Computed values

crystal & symmetry & method & permittivity at 633 nm (ε1) & permittivity at 633 nm (ε2) \\
\hline
Y$_3$C$_5$ & #123 & r²SCAN & 0.08 & 8.6 \\
In$_4$Rh$_2$Hf$_5$ & #55 & r²SCAN & 2.7 & 26 \\
PtFe$_2$Mn & #139 & r²SCAN & 4.0 & 27 \\
Pt$_5$SrGe$_2$ & #71 & r²SCAN & -0.99 & 21 \\
In$_5$AgPd$_2$Ca$_2$ & #127 & r²SCAN & -14 & 15 \\
Zn$_4$CuPt$_3$Sr$_2$ & #115 & r²SCAN & -10 & 17 \\
In3Sn & Fm-3m & r²SCAN & -48 & 22 \\
SnGa$_2$La & #123 & r²SCAN & -20 & 26 \\
NdCeN$_2$ & #166 & r²SCAN & 3.1 & 9.6 \\
Sn$_4$CuNi$_3$Sr$_2$ & #115 & r²SCAN & -4.9 & 9.8 \\
SnAlAu$_4$Cu$_2$ & #166 & r²SCAN & -13 & 18 \\
CuRh$_2$Hf$_3$ & #123 & r²SCAN & -6.8 & 11 \\
SnGa$_2$Au$_4$Sr & #166 & r²SCAN & -16 & 27 \\
Al$_5$Cu$_5$La$_2$ & #47 & r²SCAN & -1.8 & 24 \\
GaMo$_2$C MAX phase & - & r²SCAN & -2.1 & 13 \\
Al$_4$IrRhLa$_2$ & #38 & r²SCAN & -2.5 & 17 \\